Computed values

NaAuS₃ (#15) / hybrid DFT (HSE06) / mean distance from the Na site to its 5 nearest neighbours: 2.963 Å
SrNa2SiS3Se (Cm) / DFT-PBEsol / mean distance from the Na site to its 5 nearest neighbours: 2.900 Å